According to HSE06, a neutral platinum vacancy defect (next to 8 Mg and 4 Pt) in Mg6Pt5Au (space group No. 10) (24-atom supercell, referenced to the pure elements) (remark: doubtful: it includes the strain energy of another functional's geometry) has a formation energy of 2.37 eV. At the PBEsol level, CsSrBi (space group No. 129) shows an elastic constant C33 of 24.63 GPa, an elastic constant C44 of 4.84 GPa, a Poisson's ratio (Hill average) of 0.287, a longitudinal speed of sound in a polycrystal of 2.240 km/s, a transverse speed of sound in a polycrystal of 1.225 km/s and an elastic Debye temperature of 111.6 K. At the HSE06 level, In3Al5P8 (space group No. 160) shows a calculated widest gap near the Fermi level of 1.905 eV and a calculated gap between filled and empty levels of 1.905 eV. At the PET-OMat-S (machine-learned potential) level, La3RhIn3Sn2 (space group No. 189) shows a bulk modulus of 60 GPa. According to PBEsol, the (10-11) Ta7Fe6 surface (space group No. 166) (slab thickness = 8.4 Å) has a mean distance to the nearest neighbour of 2.511 Å, a distance between the film's outermost nuclei of 7.513 Å and a shortest distance between two atoms of 2.312 Å. According to SevenNet-l3i5 (machine-learned potential), a neutral Cl interstitial in Na3LuCl6 (space group R-3) (30-atom cell, from the pure elements) (remark: doubtful: the cells may differ in a second way, such as a distortion that only some of them made, so their differences needn't come from the stated change) has a formation energy of 0.02 eV. At the r²SCAN level, Hg3Zn4Te7 (space group No. 8) shows a formation energy of -0.40 eV per atom. At the vdW-DF2 level, the (10-10) surface of AuZn5 (space group P-62m) (4.1 Å film) shows a work function of 4.49 eV. At the LDA level, Sr2CaPt7Si2 (space group No. 12) shows a density of states within about 0.4 eV of the Fermi level of 0.351 states/eV per atom. According to PBEsol, Ir2Ni8Zn (space group No. 12) has a bulk modulus of 245 GPa. According to LDA, Al2TeS (space group No. 123) has a volume of 20.5 Å³ per atom. At the MACE-MPA-0 (machine-learned potential) level, the (001) TaNb2 surface (space group No. 139) (slab thickness = 4.9 Å) shows a surface energy of 2.24 J/m². At the PBEsol level, the (10-10) surface of LaNiIn (space group P-62m) (19.2 Å film) shows a surface energy of 1.21 J/m². According to HSEsol, the (100) Hf2Co2In surface (space group No. 127) (slab thickness = 10.6 Å) has a density of states within about 0.2 eV of the Fermi level of 0.441 states/eV per atom. At the r²SCAN level, the (11-20) CaZnPb surface (space group No. 186) (slab thickness = 11.8 Å) shows a surface energy of 0.82 J/m². At the r²SCAN level, Co5GeSi4 (space group P4/m) shows a density of states within about 0.2 eV of the Fermi level of 0.617 states/eV per atom. According to PBEsol, the (001) RhCo surface (space group No. 141) (slab thickness = 12.9 Å) has a calculated band gap of 0.00 eV. At the PBEsol level, neutral copper on the lutetium site in LuCu2O4 (space group No. 88) (28-atom supercell, referenced to the pure elements) (remark: doubtful) shows a formation energy of 8.77 eV. According to HSE12s, the (100) surface of CaCo2B2N (space group I4/mmm) (5.1 Å film) (remark: doubtful: this k-mesh is coarse for a metal) has a work function of 3.77 eV. According to HSEsol, the (001) surface of NiTa2O6 (space group P42/mnm) (4.5 Å film) has an ionization energy of 8.69 eV. According to r2SCAN+D3(BJ)-ATM, tellurium incorporated on the chlorine sublattice (site 2 of 2) in Fr2TaOCl5 (space group No. 107) (1 in every 20 substituted) has a net spin moment of the cell of 1 μB and a largest spin moment on one atom of 0.527 μB. According to r2SCAN+rVV10+SOC, the (10-10) Rb2KRhCl6 surface (space group No. 164) (slab thickness = 12.1 Å) has a surface energy of 0.16 J/m². At the WC level, iridium on a lattice site in hcp Ni (doped with 6.25% iridium) shows a density of states within about 0.4 eV of the Fermi level of 1.651 states/eV per atom, a spin polarisation near the Fermi level of -55.02 %, a net spin moment of the cell of 9.677 μB and a largest spin moment on one atom of 0.707 μB. According to r²SCAN, neutral germanium on the selenium site (site 3 of 5) in SnGe5SSe5 (space group No. 6) (periodic cell with 24 atoms) has a mean outward shift of the defect site's first shell of neighbours of -0.110 Å and a largest shift of a host atom of 0.176 Å. At the HSE06 level, a neutral P vacancy in LiNi2P2 (space group I4/mmm) (25-atom cell, from the pure elements) (remark: doubtful: it includes the strain energy of another functional's geometry) shows a formation energy of 2.43 eV. According to r²SCAN, P substituting for S (4-fold site) in a sheet of HRhS2 (1 in 16) (remark: doubtful) has a calculated widest gap near the Fermi level of 0.457 eV. According to PET-OMAD-S (machine-learned potential), NiAs-type IrSn has a formation energy of -0.22 eV per atom. According to vdW-DF-cx, lanthanum incorporated on the scandium sublattice (14-fold site) in Sc3CAs (space group No. 63) (doped with 16.7% lanthanum) has a density of states within about 0.4 eV of the Fermi level of 0.810 states/eV per atom. At the PBEsol level, the (010) Fe5Ni surface (space group No. 12) (slab thickness = 14.6 Å) (remark: not the ground state; doubtful) shows a work function of 4.00 eV. At the HSE06 level, CaSc4Pd5 (space group No. 123) (remark: doubtful: it includes the strain energy of another functional's geometry) shows a formation energy of -1.01 eV per atom. At the HSE06 level, a neutral zirconium vacancy defect in ZrTa4C5 (space group No. 139) (periodic cell with 50 atoms) shows a density of states within about 0.4 eV of the Fermi level of 0.229 states/eV per atom. At the r²SCAN level, a neutral S vacancy (next to 2 Ag, 1 Cr and 2 Ti) in AgCrTiS4 (space group P2) (28-atom cell, from the pure elements) shows a formation energy of 2.21 eV.